formula  space group  theory  density [g cm⁻³]  E_hull (compound itself excluded from the hull) [meV atom⁻¹]
CdNiTeO6  P-31c  r2SCAN+U  6.25  24